[DFT-r2SCAN] Sc2N (R-3m): ρ = 3.61 g cm⁻³, E_hull (compound itself excluded from the hull) = 49 meV per atom, crystal binding energy relative to isolated atoms = 5.69 eV per atom, density of states at the Fermi level = 0.74 per eV per atom
[DFT-r2SCAN] Ti2Ta2In (I4/mmm): ρ = 10.44 g cm⁻³, E_hull (compound itself excluded from the hull) = -2 meV per atom, crystal binding energy relative to isolated atoms = 5.69 eV per atom, density of states at the Fermi level = 0.91 per eV per atom